## CsCo8Ni12N4 (P4/mmm)
DFT (r2SCAN) results
remark: the magnetic order is undecided
magnetic moment: 0.94 μ_B/atom

## Li2ZnGeSe2S2 (Pc)
r2SCAN+rVV10 results
bulk modulus B: 43 GPa

## In36GaBi35O (Cm)
DFT (r2SCAN) results
crystal density: 8.37 g/cc
decomposition energy (negative if stable): 80 meV/atom
cohesive energy of the solid: 2.41 eV atom⁻¹
density of states at the Fermi energy: 0.25 per eV per atom

## ordered Hg0.25Zn0.75Te (Pm)
hybrid DFT (HSE06) results
calculated smallest valence-to-conduction band separation at the same k-point: 1.49 eV
calculated electronic band gap Eg with SOC included: 1.23 eV